Q: What does hybrid DFT (HSE06) give for an Al-on-Y substitution in cubic yttrium oxide (charge +2, spin 1, on the Y site with 6 O at a mean 2.28 Å, about C2 symmetry, nucleus: Y with 6 O at 2.22 to 2.43 Å, 2.24 Å from the atom with the most spin, mean of 2 alike) (remark: the isotropic part lacks core polarization)?
A: The smallest-magnitude principal value of the ⁸⁹Y hyperfine tensor is 4.32 MHz, the intermediate-magnitude principal value of the ⁸⁹Y hyperfine tensor is 4.44 MHz and the largest-magnitude principal value of the ⁸⁹Y hyperfine tensor is 4.61 MHz.